Computed values

An O atom (bonded to 2 In and 1 Ga; 2.83 Å from the defect) at interstitial H (charge -1; as H on metal; nearest metals In at 1.9 Å, In at 2.0 Å, In at 3.6 Å, In at 3.7 Å and In at 3.7 Å) in low-density amorphous InGaZnO4 (5.53 g/cm³) was studied in r2SCAN (remark: such values missed their lab check; a learned potential made the glass; usually not the lowest form at this charge), where its ¹⁷O QCC (C_Q) equals 4.34 MHz and its EFG asymmetry parameter η equals 0.33.